Simulation summary

formula	system	method	remark	result
low-density amorphous structure of InGaZnO4 at 4.75 grams per cubic centimetre	Ga atom (bonded to 4 O; 3.55 Å from the defect) at interstitial H (charge -1; as H on metal; nearest metals In at 1.7 Å, Zn at 2.8 Å, Ga at 3.6 Å and Ga at 3.8 Å)	LAK on r2SCAN geometries	such values missed their lab check; a learned potential made the glass; usually not the lowest form at this charge	⁷¹Ga quadrupole coupling constant (C_Q) 24.1 MHz
a-InGaZnO (In:Ga:Zn = 2:1:1)	Ga atom (bonded to 4 O; 2.57 Å from the defect) at an O vacancy (charge +2; the missing O was bonded to 1 In and 2 Ga; nearest metals In at 2.1 Å, Ga at 2.6 Å, Ga at 2.7 Å, Zn at 3.2 Å and In at 3.3 Å)	LAK on r2SCAN geometries	such values missed their lab check; a learned potential made the glass; the sign means little, as η is near 1	⁷¹Ga quadrupole coupling constant (C_Q) 18.2 MHz
amorphous Ga2O3	Ga atom (bonded to 5 O; 2.62 Å from the defect) at interstitial H (charge -1; as a hydroxyl; nearest metals Ga at 2.6 Å, Ga at 2.6 Å, Ga at 2.8 Å, Ga at 2.8 Å and Ga at 2.9 Å)	LAK on r2SCAN geometries	such values missed their lab check; a learned potential made the glass; metals trap two of the electrons, and in HSE06 such forms are almost never as stable as charge +1	⁷¹Ga quadrupole coupling constant (C_Q) -17.4 MHz
a-InGaZnO (In:Ga:Zn = 1:3:2)	Ga atom (bonded to 4 O; 3.82 Å from the defect) at an O vacancy (charge +2; the missing O was bonded to 1 In, 1 Ga and 1 Zn; nearest metals In at 2.2 Å, Ga at 2.5 Å, Zn at 2.7 Å, Zn at 3.0 Å and Ga at 3.8 Å)	r²SCAN	such values missed their lab check; a learned potential made the glass; includes a lasting rearrangement of the glass	⁷¹Ga quadrupole coupling constant (C_Q) 22.6 MHz; EFG asymmetry parameter η 0.45